DFT results

1. Zn2Sn2Sb3P (C2), (111) surface: r²SCAN+rVV10 surface energy 0.65 J/m2
2. Ru2Si3 (Pbcn): r2SCAN bulk modulus 217 GPa